According to r2SCAN on HSE06 geometries, La on Hf's site next to Ta on Hf's site in monoclinic HfO2 (P21/c) (charge -1, spin 1/2, about C1 symmetry, nucleus: Hf with 7 O at 2.05 to 2.23 Å, 3.39 Å from the atom with the most spin) (remark: hardly checked against measurements for such a metal; the isotropic part lacks core polarization) has an isotropic ¹⁷⁷Hf hyperfine coupling a of 21.3 MHz and an axial ¹⁷⁷Hf hyperfine coupling b (A∥ = a + 2b) of -0.33 MHz.

According to r2SCAN on HSE06 geometries, a W_Hf-Vac_Zr pair in ordered Hf0.5Zr0.5O2 (Pc, #7) (polar orthorhombic phase, Hf and Zr in alternate (001) planes, charge -3, spin 1/2, about C1 symmetry, nucleus: Hf with 7 O at 1.98 to 2.36 Å, 3.74 Å from the atom with the most spin) (remark: hardly checked against measurements for such a metal; the isotropic part lacks core polarization) has an isotropic ¹⁷⁷Hf hyperfine coupling a of 3.31 MHz and an axial ¹⁷⁷Hf hyperfine coupling b (A∥ = a + 2b) of 0.46 MHz.